Simulation summary

Compound & Case & Method & Remark & Result \\
\hline
amorphous In-Zn-O with In:Zn = 1:3 & Zn atom (bonded to 4 O; 3.43 Å from the defect) at an O vacancy holding one H (charge -1; as H on metal; the missing O was bonded to 3 In and 1 Zn; nearest metals In at 1.7 Å, Zn at 2.0 Å, Zn at 2.2 Å, Zn at 2.7 Å and Zn at 3.0 Å) & HSE06 on r2SCAN geometries & such values missed their lab check; a learned potential made the glass; it may ionize in a larger cell; metals trap two of the electrons, and in HSE06 such forms are almost never as stable as charge +1 & nuclear quadrupole coupling constant C_Q of ⁶⁷Zn -8.8 MHz \\
InGaZnO4 in a low-density amorphous state at 4.75 g/cm³ & Zn atom (neighbours O at 1.86, 1.87 and 1.94 Å; nearest metal Zn at 3.07 Å; 2.03 Å from the defect) at an O vacancy (charge +2; the missing O was bonded to 1 In and 3 Zn; nearest metals In at 2.0 Å, Zn at 2.0 Å, Zn at 2.3 Å, Zn at 3.1 Å and Zn at 3.2 Å) & HSE06 on r2SCAN geometries & such values missed their lab check; a learned potential made the glass & nuclear quadrupole coupling constant C_Q of ⁶⁷Zn 57.6 MHz; asymmetry parameter of the nuclear quadrupole interaction 0.34 \\
amorphous In-Ga-Zn-O (In:Ga:Zn = 2:1:1) & Zn atom (bonded to 4 O; 2.65 Å from the defect) at an O vacancy holding one H (charge -1; as H on metal; the missing O was bonded to 1 Ga and 2 Zn; nearest metals Zn at 1.6 Å, Ga at 1.6 Å, Zn at 2.2 Å, Zn at 2.6 Å and In at 3.3 Å) & LAK on r2SCAN geometries & such values missed their lab check; a learned potential made the glass; the structure isn't a minimum in HSE06; it may ionize in a larger cell; metals trap two of the electrons, and in HSE06 such forms are almost never as stable as charge +1 & nuclear quadrupole coupling constant C_Q of ⁶⁷Zn 40.6 MHz \\
amorphous In-Ga-Zn-O (In:Ga:Zn = 1:3:6) & Zn atom (bonded to 4 O; 2.76 Å from the defect) at an O vacancy holding two H (charge 0; as two H on metals; the missing O was bonded to 1 Ga and 3 Zn; nearest metals Zn at 2.0 Å, Zn at 2.1 Å, Ga at 2.6 Å, Zn at 2.8 Å and Zn at 3.3 Å) & r2SCAN & such values missed their lab check; a learned potential made the glass & nuclear quadrupole coupling constant C_Q of ⁶⁷Zn 19.7 MHz; asymmetry parameter of the nuclear quadrupole interaction 0.57 \\
amorphous Ga-Zn-O with Ga:Zn = 1:5 & Zn atom (bonded to 4 O; 3.74 Å from the defect) at an O vacancy holding two H (charge 0; as two H on metals; the missing O was bonded to 4 Zn; nearest metals Zn at 1.7 Å, Zn at 1.8 Å, Zn at 2.8 Å, Zn at 2.9 Å and Zn at 3.7 Å) & LAK on r2SCAN geometries & such values missed their lab check; a learned potential made the glass; the sign means little, as η is near 1 & nuclear quadrupole coupling constant C_Q of ⁶⁷Zn -21.2 MHz \\
amorphous In-Zn oxide (In:Zn = 1:5) & Zn atom (bonded to 4 O; 3.80 Å from the defect) at an O vacancy holding one H (charge +1; as H on metal; the missing O was bonded to 4 Zn; nearest metals Zn at 2.0 Å, Zn at 2.1 Å, Zn at 2.2 Å, Zn at 2.6 Å and Zn at 3.6 Å) & LAK on r2SCAN geometries & such values missed their lab check; a learned potential made the glass; includes a lasting rearrangement of the glass & nuclear quadrupole coupling constant C_Q of ⁶⁷Zn 15.8 MHz \\
amorphous In-Ga-Zn-O (In:Ga:Zn = 5:1:3) & Zn atom (bonded to 4 O; 3.89 Å from the defect) at an O vacancy (charge 0; the missing O was bonded to 2 In, 1 Ga and 1 Zn; nearest metals In at 1.6 Å, In at 2.0 Å, Zn at 2.5 Å, Ga at 2.8 Å and Zn at 3.6 Å) & LAK on r2SCAN geometries & such values missed their lab check; a learned potential made the glass & nuclear quadrupole coupling constant C_Q of ⁶⁷Zn 16.6 MHz \\
amorphous In-Ga-Zn oxide (In:Ga:Zn = 1:1:2) & Zn atom (bonded to 5 O; 2.53 Å from the defect) at interstitial H (charge -1; as a hydroxyl; nearest metals Zn at 2.5 Å, In at 2.6 Å, Zn at 2.6 Å, Zn at 2.9 Å and Zn at 3.0 Å) & r2SCAN & such values missed their lab check; a learned potential made the glass; it may ionize in a larger cell; metals trap two of the electrons, and in HSE06 such forms are almost never as stable as charge +1; includes a lasting rearrangement of the glass; the sign means little, as η is near 1 & nuclear quadrupole coupling constant C_Q of ⁶⁷Zn 11.6 MHz; asymmetry parameter of the nuclear quadrupole interaction 0.91 \\
amorphous In-Ga-Zn oxide (In:Ga:Zn = 1:3:2) & Zn atom (bonded to 4 O; 3.44 Å from the defect) at interstitial H (charge -1; as H on metal; nearest metals Ga at 1.5 Å, Zn at 2.5 Å, In at 2.5 Å, Ga at 3.0 Å and Zn at 3.4 Å) & HSE06 on r2SCAN geometries & such values missed their lab check; a learned potential made the glass; usually not the lowest form at this charge & nuclear quadrupole coupling constant C_Q of ⁶⁷Zn 22.8 MHz \\
amorphous In-Zn-O with In:Zn = 1:1 & Zn atom (bonded to 4 O at 1.94 to 2.05 Å), defect-free, quenched sample 2 & r2SCAN with semicore states & such values missed their lab check; a learned potential made the glass; the sign means little, as η is near 1 & nuclear quadrupole coupling constant C_Q of ⁶⁷Zn 15.7 MHz \\
amorphous In-Ga-Zn-O (In:Ga:Zn = 4:2:3) & Zn atom (bonded to 4 O; 3.79 Å from the defect) at an O vacancy (charge 0; the missing O was bonded to 2 In, 1 Ga and 1 Zn; nearest metals In at 1.7 Å, Zn at 1.9 Å, In at 2.5 Å, Ga at 2.6 Å and Zn at 3.5 Å) & r2SCAN & such values missed their lab check; a learned potential made the glass; it may ionize in a larger cell & nuclear quadrupole coupling constant C_Q of ⁶⁷Zn 26.6 MHz; asymmetry parameter of the nuclear quadrupole interaction 0.27 \\
amorphous In-Ga-Zn-O (In:Ga:Zn = 2:1:2) & Zn atom (bonded to 4 O; to 5 O without the defect; 2.23 Å from the defect) at an O vacancy (charge 0; the missing O was bonded to 2 In and 2 Zn; nearest metals Zn at 1.8 Å, In at 1.9 Å, Zn at 2.2 Å, In at 2.5 Å and In at 2.9 Å) & r2SCAN & such values missed their lab check; a learned potential made the glass; it may ionize in a larger cell & nuclear quadrupole coupling constant C_Q of ⁶⁷Zn 20.9 MHz; asymmetry parameter of the nuclear quadrupole interaction 0.55 \\